Within PBEsol, ordered CuGaSe0.5S1.5 (C2, monoclinic) (temperature: 300) is found to have a lattice thermal conductivity along c at 300 K by the Boltzmann equation in PBEsol of 11.42 W/(m K).
Within PBEsol, YAgTe2 (P-421m) (temperature: 300) is found to have a lattice thermal conductivity along c at 300 K by the Boltzmann equation in PBEsol of 1.25 W/(m K).
Within PBEsol, La3ScS6 (R-3) (temperature: 300) is found to have a lattice thermal conductivity along c at 300 K by the Boltzmann equation in PBEsol of 1.82 W/(m K).
Mg2ZnN2 (I4/mmm, tetragonal) (temperature: 300, grain: 20) was studied in PBEsol, where its lattice thermal conductivity along c at 300 K by the Boltzmann equation in PBEsol equals 19.42 W/(m K).
CuZn2InSe4 (I-42m) (temperature: 300) was studied in PBEsol, where its lattice thermal conductivity along c at 300 K by the Boltzmann equation in PBEsol equals 9.13 W/(m K).
hexagonal cadmium sulfide (temperature: 300) was studied in PBEsol, where its lattice thermal conductivity along c at 300 K by the Boltzmann equation in PBEsol equals 13.52 W/(m K). In experiments on it, the thermal conductivity is 0.2 W/(cm K) (wurtzite, along c).
magnesium orthogermanate (Fd-3m, cubic) (temperature: 300, grain: 20) was studied in PBEsol, where its lattice thermal conductivity along c at 300 K by the Boltzmann equation in PBEsol equals 30.90 W/(m K).
InAlO3 (P63/mmc, hexagonal) (temperature: 300, grain: 20) was studied in PBEsol, where its lattice thermal conductivity along c at 300 K by the Boltzmann equation in PBEsol equals 24.93 W/(m K).
Within PBEsol, Ba2ZnGe2O7 (P-421m, tetragonal) (temperature: 300) is found to have a lattice thermal conductivity along c at 300 K by the Boltzmann equation in PBEsol of 1.60 W/(m K).
schafarzikite-type MgSb2O4 (temperature: 300) was studied in PBEsol, where its lattice thermal conductivity along c at 300 K by the Boltzmann equation in PBEsol equals 3.07 W/(m K).
CaSiTeO6 (P312) (temperature: 300) was studied in PBEsol, where its lattice thermal conductivity along c at 300 K by the Boltzmann equation in PBEsol equals 5.47 W/(m K).
Within PBEsol, ordered ZnSe0.5S0.5 (P-4m2, tetragonal) (temperature: 300) is found to have a lattice thermal conductivity along c at 300 K by the Boltzmann equation in PBEsol of 17.77 W/(m K).